We ran mBJ on ordered Mg₀.₇₅Zn₀.₂₅O [Pmm2, no. 25] (P = 4 GPa) and found that its computed band gap Eg is 3.88 eV.
We ran DFT (PBEsol) on AlGaZn₂Ca [Imm2, no. 44] and found that its bulk modulus K is 67 GPa.
We ran DFT (PBEsol) on Sc₅C [R3̄m, no. 166] (remark: without LO-TO splitting) and found that its highest phonon wavenumber at q = 0 (without LO–TO splitting) is 496 cm⁻¹.
We ran r2SCAN+D3(BJ) on ordered InOI₀.₇₅Br₀.₂₅ [Cm, no. 8] and found that its ρ_calc is 5.883 g/cm³, its average nearest-neighbor distance is 2.437 Å, its a-axis length is 19.00 Å, its lattice parameter b is 3.991 Å, its c-axis length is 7.339 Å and its β (conventional cell) is 93.77 degrees.
When BaCu4As2 [Cmmm] (+2.4% biaxial strain in the (100) plane) is calculated with hybrid DFT (HSE06), the average DOS within approximately ±0.2 eV of the Fermi level is 0.258 states/eV per atom and the mean in-plane normal stress in the tension-positive convention is 3.073 GPa.
When ZnAu [P-3m1] (3 + 3 superlattice) is calculated with r2SCAN-L, the average DOS within approximately ±0.4 eV of the Fermi level is 0.304 states/eV per atom.
We ran DFT (r2SCAN) on CuRhTi [C2/c, no. 15] ((010) in-plane biaxial strain of +1.5%) and found that its a-axis length is 4.794 Å, its lattice parameter b is 7.787 Å, its c-axis length is 4.857 Å, its ρ_calc is 8.422 g/cm³, its average nearest-neighbor distance is 2.549 Å and its shortest Rh–neighbor distance in the first coordination shell is 2.544 Å.
We ran hybrid DFT (HSE06) on ZnCd3O2S2 [C2] and found that its mean interatomic distance between cadmium and its 2 nearest neighbouring atoms is 2.219 Å and its mean interatomic distance between zinc and its 2 nearest neighbouring atoms is 1.979 Å.